First-principles data

alpha-MnS [Fm-3m] / WC (remark: not the ground state) / bulk elastic modulus: 67 GPa; vs experiment: bulk modulus 81 GPa (298 K, isothermal)
K2TlScBr6 [Fm-3m], at 2 GPa / HSE06 hybrid DFT / calculated smallest valence-to-conduction band gap at the same k-point: 3.422 eV
orthorhombic CoPd3Fe2 [Amm2, #38] / RPBE / net magnetization: 1.43 Bohr magnetons per atom
orthorhombic germanium(II) fluoride [Pnma, #62], +0.75% isotropic strain within the (001) plane / PBE+D3(BJ) / energy difference ΔE with respect to the unstrained lattice: 0.221 meV atom⁻¹ / average in-plane normal stress (+ tensile, − compressive): 0.293 GPa